First-principles data

Crystal	Symmetry	Case	Functional	Remark	Result	experiment
Cd$_{2}$Zn$_{3}$S$_{2}$Te$_{3}$	R3m, No. 160	under 1 GPa	DD-r²SCANH	-	theoretical band gap 1.24 eV	-
ordered Zn$_{0.75}$Hg$_{0.25}$Se	P$\bar{4}$3m, No. 215	-	LDA	-	energy of mixing from ZnSe and HgSe in the F-43m structure 15.44 meV/atom	-
CsK$_{2}$ScP$_{2}$O$_{8}$	P$\bar{3}$m1, No. 164	-1.2% strain applied along the [11$\bar{2}$0] axis	PET-OMAD-S (machine-learned potential)	-	energy relative to the unstrained cell 0.922 meV/atom; uniaxial stress, positive in tension -1.647 GPa	-
InGaO$_{3}$	Cmc2$_{1}$, No. 36	+1.5% uniaxial deformation along [100], cell otherwise fixed	RS-DDH	-	theoretical smallest direct gap 4.078 eV	unstrained InGaO3 (β-Ga2O3 type, C2/m): band gap = 3.3 eV (approximate)
ZrNi$_{2}$Cu$_{3}$	P6/mmm, No. 191	-	PBEsol	-	elastic constant C33 303.5 GPa; elastic constant C44 63.08 GPa; Drude plasma energy (mean over directions) 4.166 eV; Drude plasma energy (in the basal plane) 3.351 eV; Drude plasma energy (along c) 5.442 eV; resistivity times mean free path, ρλ (mean over directions) 12.51 10⁻¹⁶ Ω m²	-
AgMgZn$_{4}$	P$\bar{6}$, No. 174	-	HSE06	-	energy of formation -0.08 eV/atom	-
FeTeSe	Pmn21	-	PBEsol	without LO-TO splitting	top optical phonon 295 cm-1	-
SrYAl$_{4}$	I$\bar{4}$m2, No. 119	-	OFR2	-	energy of formation -0.32 eV/atom	-